Calculated properties

With DFT-r2SCAN, we obtain for Ru lattice diffusion in face-centred cubic Ir (remark: this method missed its lab check) an excess energy of Ru on a substitutional site over the most favorable Ru configuration there of 0.00 eV.